Simulation summary

## TiIr5 [F-43m], on the lattice of TiCo5
PBEsol+DMFT results
maximum dynamically screened moment of a d shell in the paramagnetic state: 0.076 μB
largest unscreened (instantaneous) d-shell local moment: 1.604 μB
effective mass enhancement: 1.014

## NbSnPtS6 [R3]
PBEsol+DMFT results
maximum dynamically screened moment of a d shell in the paramagnetic state: 0.311 μB
largest unscreened (instantaneous) d-shell local moment: 1.671 μB
effective mass enhancement: 1.177